- Fe3PtNi4 [R-3m], neutral Fe-on-Pt antisite, 32-atom cell: r2SCAN DOS near E_F (about ±0.4 eV) 0.773 states/eV per atom, spin polarization near E_F -67.42 %, cell spin magnetic moment 51.61 μB, maximum local spin moment 3.088 μB
- CrFe5Ni6 [C2/m], neutral Ni-on-Fe antisite (next to 4 Fe and 8 Ni), 24-atom cell: r2SCAN DOS near E_F (about ±0.4 eV) 0.747 states/eV per atom, spin polarization near E_F -26.96 %, cell spin magnetic moment 40.24 μB, maximum local spin moment 3.105 μB